{"formula": "gas-phase dissociative ionization e⁻ + TeMe(NCO) → Te(NCO)⁺ + CH3 + 2 e⁻", "xc": "r2SCAN-D4//ωB97X-D3(BJ)", "remark": "not checked against measurements", "thermochemical threshold energy at 0 K [eV]": 10.67}
{"formula": "the gas-phase dissociative ionization e⁻ + ScI2 → ScI⁺ + I + 2 e⁻", "xc": "ωB97M-V//ωB97X-D3(BJ)", "remark": "not checked against measurements", "thermochemical threshold energy at 0 K [eV]": 10.00}
{"formula": "gas-phase dissociative electron attachment e⁻ + SiH3(iPr) → SiH3 + iPr⁻", "xc": "B2GP-PLYP-D3(BJ)//ωB97X-D3(BJ)", "remark": "not checked against measurements", "thermochemical threshold energy at 0 K [eV]": 3.70}
{"formula": "the gas-phase ion-pair formation e⁻ + ZnCl(OtBu) → ZnCl⁻ + OtBu⁺ (rearranged) + e⁻", "xc": "ωB97M-V//ωB97X-D3(BJ)", "remark": "not checked against measurements", "thermochemical threshold energy at 0 K [eV]": 7.29}
{"formula": "gas-phase ion-pair dissociation e⁻ + RuCl3(NH2) → RuCl2(NH2)⁺ + Cl⁻ + e⁻", "xc": "CCSD(T)//ωB97X-D3(BJ)", "remark": "not checked against measurements; some of this molecule's thresholds have a large triples correction", "thermochemical threshold energy at 0 K [eV]": 7.73}
{"formula": "the gas-phase dissociative electron attachment e⁻ + SiF3(NMe2) → SiF3⁻ + NMe2", "xc": "r2SCAN-D4//ωB97X-D3(BJ)", "remark": "not checked against measurements", "thermochemical threshold energy at 0 K [eV]": 2.01}
{"formula": "gas-phase dissociative ionization e⁻ + InMeF(dmp) → InMe(dmp)⁺ + F + 2 e⁻", "case": "dmp: 3-dimethylaminopropyl", "xc": "ωB97M-V//ωB97X-D3(BJ)", "remark": "not checked against measurements", "thermochemical threshold energy at 0 K [eV]": 10.38}
{"formula": "gas-phase DEA channel GaH(OH) + e⁻ → GaH⁻ + OH", "xc": "B2GP-PLYP-D3(BJ)//ωB97X-D3(BJ)", "remark": "not checked against measurements", "thermochemical threshold energy at 0 K [eV]": 2.91}